Relaxed structures from a DFT study of interstitial O near the interface of amorphous Al2O3 on amorphous In3GaZn2O8

They can include metastable forms and reference structures, such as a clean host or a free molecule. Learned potentials proposed many of the starting structures, and made any amorphous part.

A periodic cell (Al104Ga20In60O317Zn40, charge -2), relaxed in HSE06:
541
Lattice="11 11 0 -11 11 0 0 0 26.1985" pbc="T T T"
O -3.453 9.449 0.238
O 7.538 9.458 0.236
O 0.348 10.054 0.197
O 0.328 21.046 0.207
In -2.743 3.502 0.4
In -2.753 14.522 0.388
O -5.468 7.166 0.623
O 5.536 7.178 0.619
In 2.594 3.723 0.661
In 2.571 14.723 0.661
Zn -4.044 11.221 0.782
Zn 6.939 11.209 0.836
Zn -7.379 11.311 0.768
Zn 3.611 11.318 0.771
O -1.724 5.131 1.038
O -1.786 16.173 1.038
Ga -5.261 16.291 1.043
Ga -5.259 5.276 1.053
In 3.467 7.447 1.103
O 1.316 7.697 1.133
In -1.605 9.074 1.068
O -5.005 14.178 1.122
O 5.987 14.171 1.147
In 3.455 18.434 1.088
O 1.301 18.688 1.137
In -1.622 20.081 1.078
O 3.868 5.208 1.415
In 0.129 5.982 1.432
O 3.867 16.192 1.415
In 0.077 16.991 1.413
Zn 0.06 2.406 1.626
Zn 0.053 13.372 1.615
O -1.812 2.242 1.729
O -7.738 9.644 1.735
O 3.274 9.654 1.748
O -1.819 13.251 1.699
Zn 1.336 9.704 1.949
O -7.704 13.004 1.912
O 3.295 13.01 1.926
Zn -9.672 9.707 1.95
O 1.071 3.948 2.29
O 1.04 14.936 2.274
O -1.509 7.459 2.375
O -5.143 11.099 2.389
O 5.851 11.106 2.448
O -1.585 18.486 2.397
O -2.137 10.486 2.548
O 8.83 10.493 2.575
O -10.14 11.784 2.584
O 0.866 11.758 2.577
O -4.439 5.639 2.732
Zn -2.499 5.691 2.737
In -5.634 13.095 2.745
Zn -2.57 16.717 2.748
In 5.346 13.111 2.787
O -4.509 16.647 2.762
O -7.12 7.226 3.138
O 3.913 7.241 3.162
Zn 4.139 5.131 3.428
Zn 4.077 16.151 3.429
Ga -0.685 11.045 3.519
Ga 10.309 11.078 3.491
Ga -8.648 12.527 3.488
Ga 2.341 12.507 3.487
Zn -2.135 13.687 3.539
Zn -2.132 2.684 3.563
O 0.591 6.461 3.61
In -6.765 9.4 3.574
O 0.253 9.407 3.623
In 4.253 9.422 3.587
O 0.513 17.459 3.582
O 0.216 20.422 3.602
O -3.843 12.919 3.928
O -1.535 4.458 4.049
O 7.144 12.943 3.957
O -1.599 15.476 4.028
Ga -0.782 7.698 4.086
In -3.765 10.671 4.121
O -6.274 14.448 4.146
Ga -0.85 18.706 4.103
O -4.881 8.892 4.162
O 6.11 8.911 4.25
In 7.248 10.678 4.198
O 4.717 14.5 4.191
Zn 2.251 18.061 4.245
In 0.668 4.401 4.34
Zn 2.333 7.049 4.323
O -7.489 11.304 4.276
O 3.537 11.33 4.294
In 0.599 15.393 4.311
In -4.567 6.859 4.543
O -0.993 1.439 4.634
In 6.374 6.868 4.639
O -0.934 12.471 4.597
O 2.607 16.235 4.825
O 1.764 2.547 4.908
O 2.686 5.215 4.864
O -2.462 7.111 4.942
O 1.76 13.55 4.893
O -2.508 18.111 4.993
O -8.137 8.664 5.174
O 2.912 8.677 5.228
Zn 1.157 9.456 5.4
Zn 1.119 20.473 5.368
O -2.154 10.158 5.501
O 8.806 10.151 5.628
In -4.708 13.867 5.591
In 6.305 13.856 5.633
O -4.118 4.965 5.657
O -4.199 15.971 5.676
O -0.186 8.066 5.867
O -0.199 19.07 5.851
O -4.664 11.444 5.958
Zn -6.676 11.474 6.028
O 6.372 11.485 6.038
In -2.03 4.931 6.086
O -5.924 6.82 6.136
Zn 4.35 11.472 6.056
In -2.104 15.959 6.082
In 3.105 14.848 6.203
In 3.095 3.862 6.309
O 0.128 4.859 6.318
O 5.078 6.862 6.306
O 0.061 15.806 6.283
In -1.839 12.01 6.45
In 9.16 12.024 6.536
Zn 1.113 12.599 6.535
Zn 1.132 1.568 6.556
O -6.484 13.356 6.599
O 4.506 13.362 6.61
O -2.867 13.885 6.646
In -2.136 8.385 6.748
O -2.91 2.927 6.773
O 1.086 10.664 6.85
In -2.164 19.382 6.849
O -9.961 10.637 6.854
In -7.182 8.145 7.01
Zn 0.326 17.541 7.03
Zn 0.338 6.577 7.12
In 3.837 8.255 7.118
Zn -5.164 5.44 7.265
Zn -5.178 16.434 7.409
O -0.431 2.156 7.459
O -6.678 10.156 7.51
O -0.445 13.002 7.548
O -1.684 6.414 7.632
O 4.318 10.276 7.597
O -1.633 17.43 7.621
O 2.155 2.704 7.798
O -3.885 8.675 7.782
O 2.11 13.797 7.766
O 1.712 18.73 7.832
O 1.67 7.822 7.886
O 7.082 8.653 7.934
In -4.568 10.707 7.961
O 4.132 15.669 8.018
O 4.148 4.619 8.128
In 6.442 10.691 8.064
Ga 0.849 9.529 8.244
Ga 0.84 20.436 8.201
O -2.65 11.493 8.343
O 8.363 11.535 8.444
In -6.947 13.415 8.723
In 3.997 13.471 8.695
O -3.933 15.74 8.679
O -0.911 9.225 8.798
In -3.139 13.793 8.768
O -0.902 20.109 8.762
O -4.204 4.872 8.872
O -4.981 12.667 8.889
In 7.744 13.796 8.864
O -6.643 7.799 9.038
O 5.955 12.684 8.958
In 0.384 3.168 9.062
In 0.382 14.041 9.111
O 4.213 8.009 9.161
Zn -2.375 5.607 9.274
Zn -2.311 16.614 9.263
In -4.532 7.901 9.596
O -1.616 3.864 9.736
In -7.094 9.865 9.717
O -1.47 14.897 9.74
In 6.332 7.923 9.773
O -9.242 9.589 9.797
O -7.602 11.817 9.822
Zn 2.011 18.511 9.816
Zn 1.989 7.649 9.876
O 1.748 9.705 9.861
In 3.94 10.006 9.917
O 1.717 4.426 10.005
O 3.345 11.981 9.976
In 4.58 16.263 9.972
O -4.963 9.898 10.093
In -1.683 11.166 10.129
O -0.028 1.381 10.22
In 3.916 5.124 10.174
O 6.052 10.008 10.205
In 9.321 11.198 10.244
O -2.658 7.226 10.391
Ga -1.059 8.164 10.36
O -0.063 12.348 10.352
O 1.765 14.872 10.411
O -2.668 18.2 10.405
Ga -1.038 19.098 10.352
Zn -9.352 11.576 10.519
O 0.257 7.004 10.652
Zn 1.591 11.513 10.685
O 4.529 14.292 10.681
O 0.309 17.916 10.653
O -2.935 12.804 10.771
O -6.487 14.153 10.754
O 5.615 6.277 10.912
Zn 5.885 12.641 10.929
O 7.949 12.729 10.899
Zn -4.96 12.757 10.857
O 3.026 17.396 11.011
O -5.165 6.472 11.083
O 2.882 6.645 11.206
O -1.287 9.619 11.542
O -1.194 20.579 11.521
Ga 2.919 13.962 11.61
In 1.212 5.423 11.815
In -1.89 3.077 11.903
O -7.268 9.409 11.909
In -1.803 14.111 11.872
In 1.293 16.415 11.893
O 3.825 9.465 12.069
Zn -5.259 10.053 12.127
Zn -3.333 6.602 12.232
O -8.9 12.441 12.209
Ga -7.553 13.7 12.239
Zn -3.276 17.566 12.205
In -6.612 7.373 12.329
O 2.085 12.475 12.318
O -0.177 3.959 12.425
In 4.481 7.203 12.458
O -5.115 11.85 12.464
O -0.158 15.024 12.549
O -3.096 4.688 12.629
O 2.913 4.42 12.655
O 6.307 8.181 12.723
Zn 5.62 10.137 12.717
O 5.439 12.091 12.676
O -3.033 15.678 12.652
O 2.933 15.314 12.841
O -4.816 8.346 12.85
O -0.948 1.409 13.254
Ga -1.104 9.071 13.331
Ga -1.007 20.044 13.318
O -1.028 12.571 13.399
Ga 0.866 1.487 13.537
O -2.35 7.723 13.545
O -2.185 18.645 13.504
In -8.431 9.518 13.648
Ga 0.818 12.496 13.629
In 2.502 9.429 13.659
O 0.59 8.462 13.761
O -6.719 13.458 13.847
O 0.699 19.473 13.755
O 0.758 5.744 13.989
O 0.865 16.753 14.029
Al -0.069 4.243 14.149
O 3.349 7.535 14.089
O 3.372 18.559 14.054
Ga -5.188 12.514 14.209
Ga 5.945 12.995 14.153
O 5.673 14.831 14.243
Al -3.77 15.356 14.205
Al -3.508 4.244 14.283
Al 0.04 15.245 14.275
O -5.413 16.009 14.267
Zn 3.753 4.325 14.407
O 7.751 13.433 14.356
Zn 3.846 15.426 14.442
O -9.547 11.041 14.533
O 1.373 10.982 14.516
O -3.602 13.583 14.461
In 7.194 8.377 14.63
O 6.395 10.316 14.611
O 0.98 2.937 14.687
In -3.898 8.715 14.656
O 9.501 9.998 14.847
O -1.609 10.055 14.842
O -4.631 10.677 14.841
O 1.068 13.914 14.77
O -1.577 4.498 15.028
Al 0.681 7.149 14.96
Al 0.819 18.175 14.974
In 9.181 12.113 15.172
In -1.976 12.271 15.239
O -3.732 5.71 15.367
O -1.256 15.427 15.443
O -3.467 16.703 15.46
O -7.92 9.418 15.751
O 3.047 9.4 15.759
Al -2.038 5.977 15.939
O -0.876 7.325 15.865
Al 3.562 7.624 15.926
O 5.645 7.596 15.921
Al -7.343 7.666 15.892
O 5.326 12.518 15.884
O 4.091 16.805 15.926
O -0.718 18.331 15.907
Al 5.691 5.739 15.956
O 3.898 5.817 16.031
O -5.37 7.736 15.981
Al -1.862 16.983 16.107
Al 1.804 10.556 16.228
Al 6.195 10.973 16.221
O -5.69 12.589 16.155
O 2.97 3.559 16.343
O 1.796 6.928 16.269
Al -1.268 9.058 16.311
Al -9.152 10.588 16.257
O 3.124 14.539 16.274
O 1.962 17.889 16.262
Al -1.214 20.02 16.329
Al -5.207 5.899 16.415
Al 1.245 2.688 16.454
Al -4.788 11.154 16.536
Al 1.28 13.648 16.539
O -0.601 2.105 16.629
O 8.1 8.51 16.64
Al 2.332 5.244 16.743
O -2.962 8.624 16.658
O 7.846 11.42 16.737
O -0.551 13.082 16.708
Al 2.468 16.205 16.743
O 0.289 9.768 16.934
O -3.073 11.498 16.88
O -8.964 12.193 16.916
O 2.131 12.15 16.856
Al 4.643 13.844 16.913
O 0.32 20.788 16.94
O 0.619 4.325 17.049
Al -6.458 13.929 16.988
O -5.245 15.248 17.088
O 0.809 15.333 17.094
O 5.784 15.196 17.209
Al -1.169 14.669 17.29
Al -1.197 3.603 17.393
O 5.521 9.805 17.357
O -2.104 5.18 17.524
Al 6.544 8.177 17.49
Al -4.473 8.305 17.53
O -5.491 9.866 17.491
O -1.979 16.283 17.733
O 8.061 13.895 17.822
O -2.926 14.035 17.77
O -7.142 7.787 17.896
O 3.813 7.793 17.881
O -4.363 6.444 17.979
Al -3.747 15.638 18.042
O -4.303 17.431 18.034
Al -3.706 4.469 18.112
O -8.397 10.332 18.248
Al 4.101 9.438 18.327
O 2.6 10.302 18.27
Al 7.927 12.23 18.303
Al -6.934 9.437 18.377
Al -3.048 12.41 18.386
O 4.283 13.037 18.42
O 2.489 5.346 18.499
O -6.83 13.182 18.53
O 2.629 16.323 18.496
Al 0.831 9.652 18.67
Al -8.448 12.216 18.731
Al 2.628 12.162 18.679
Al 0.852 20.677 18.674
O 1.496 13.563 18.803
O 1.412 2.613 18.883
Al 2.688 7.003 18.974
Al 2.704 17.993 18.968
Al 1.077 4.403 19.12
O -4.531 11.726 19.126
O -0.71 14.538 19.131
Al 1.137 15.391 19.061
O -0.817 3.523 19.199
O 1.307 8.042 19.196
O 6.494 11.622 19.154
O 1.351 19.067 19.179
O -4.196 8.567 19.286
O 6.817 8.58 19.253
O -0.873 9.131 19.265
O 9.331 11.91 19.345
O -0.836 20.13 19.255
O -1.679 12.001 19.417
O 0.008 5.792 19.466
Al -0.077 12.896 19.515
O 0.112 16.811 19.468
Al -0.123 1.887 19.575
O -10.234 11.236 19.602
O 0.716 11.204 19.588
Al -3.799 6.842 19.711
Al -3.764 17.857 19.72
Al -1.548 16.088 19.838
O -3.51 4.782 19.87
Al -0.361 7.485 19.92
O -3.517 15.78 19.866
Al -0.322 18.485 19.912
Al -1.583 5.076 19.972
Al -5.929 12.634 19.977
Al 5.116 12.581 19.954
O -2.095 6.845 20.066
O 4.533 9.415 20.136
O -2.049 17.858 20.06
O -6.482 9.416 20.162
Al -1.501 10.434 20.242
Al 6.388 10.031 20.27
Al -4.629 10.059 20.27
Al 9.492 10.386 20.252
O -7.65 11.943 20.417
O 3.389 11.939 20.379
O 3.428 6.823 20.563
O 3.427 17.832 20.569
O 1.8 4.369 20.944
O -5.077 6.434 20.897
O 5.944 6.454 20.91
O 1.86 15.33 20.901
O -3.03 10.266 21.034
O -5.087 13.892 20.994
O 5.916 13.886 20.968
O 7.98 10.243 21.058
O 0.413 1.931 21.319
Al -6.182 7.824 21.305
Al 4.823 7.821 21.292
O 0.46 12.932 21.268
Al -4.824 15.691 21.293
Al 6.127 15.682 21.333
O -5.423 11.427 21.362
O 5.59 11.423 21.381
Al 3.799 10.543 21.459
Al -7.21 10.55 21.474
Al -10.06 11.217 21.482
Al 0.927 11.216 21.465
O -1.174 4.654 21.643
O 0.139 7.465 21.632
O -8.915 9.869 21.577
O 2.084 9.88 21.562
O -1.166 15.674 21.567
Al 2.939 16.529 21.642
O 0.149 18.49 21.628
Al 2.935 5.542 21.662
O 10.4 10.426 21.747
O -0.614 10.434 21.753
O -4.849 8.848 21.976
O 6.146 8.855 21.976
Al 1.353 3.13 22.111
Al 1.373 14.128 22.083
O 4.34 4.61 22.224
O 4.355 15.607 22.228
Al -4.488 12.729 22.304
Al 6.5 12.736 22.299
Al 1.69 8.19 22.389
Al 1.696 19.18 22.395
Al 0.099 5.783 22.523
Al 0.083 16.786 22.465
O -7.392 8.277 22.605
O 3.608 8.291 22.588
Al -3.448 9.626 22.621
Al 7.549 9.613 22.639
O -2.827 13.323 22.686
O 8.157 13.317 22.707
O -3.832 4.872 22.847
O 1.867 6.342 22.82
O -3.819 15.877 22.832
O 1.858 17.317 22.79
Al -2.159 15.153 22.947
Al -2.182 4.128 23.003
O -8.259 13.432 23.022
O 2.75 13.44 23.02
O -7.02 10.949 23.282
O 3.985 10.951 23.276
O 0.604 15.061 23.318
O 0.618 4.073 23.358
Al -0.581 10.006 23.436
O 1.002 11.444 23.44
Al -0.574 20.996 23.432
O -2.055 8.918 23.459
O -3.985 11.107 23.547
O -9.998 11.43 23.451
Al -6.869 14.418 23.51
Al 4.132 14.42 23.526
O -2.049 19.91 23.461
O 7.035 11.105 23.576
O -5.423 13.407 23.688
O 5.575 13.404 23.695
O -1.224 16.901 23.713
O -1.22 5.91 23.75
O 0.726 8.832 23.859
Al -8.361 11.87 23.885
Al 2.642 11.871 23.871
O 0.724 19.817 23.869
O -6.026 6.434 24.126
O 4.977 6.449 24.113
Al -6.891 7.902 24.227
Al 4.107 7.912 24.214
Al -4.478 16.766 24.229
Al -4.478 5.762 24.254
Al -5.593 10.801 24.327
Al 5.405 10.808 24.334
Al -2.444 12.546 24.251
Al 8.502 12.477 24.255
Al -1.797 7.398 24.4
Al -1.792 18.384 24.393
O -1.669 3.374 24.621
O -1.184 11.331 24.565
O 9.81 11.315 24.564
O -1.662 14.375 24.596
O -3.482 7.12 24.845
O -5.658 9.104 24.823
O 5.348 9.109 24.81
O -3.481 18.123 24.831
Al 0.065 3.817 24.985
Al 0.075 14.816 24.954
Al 0.531 11.585 25.342
O -7.005 14.377 25.298
O 3.995 14.379 25.31
Al 0.519 0.581 25.352
O 2.787 8.047 25.353
O 2.776 19.028 25.352
O 2.35 11.599 25.545
O -4.413 4.62 25.604
Al 0.988 8.404 25.617
O -8.661 11.591 25.557
O -3.544 12.792 25.633
Al -5.327 13.57 25.579
Al 5.67 13.565 25.602
O -4.42 15.635 25.589
Al 0.974 19.392 25.625
O 7.447 12.78 25.659
O -0.774 7.786 25.771
Al -4.498 8.206 25.822
Al 6.504 8.209 25.809
O 5.18 11.75 25.827
O -5.817 11.752 25.813
O -0.784 18.764 25.781
O 0.436 2.294 25.864
O 0.451 13.301 25.851
O 1.024 4.902 25.993
O 1.002 15.909 25.98
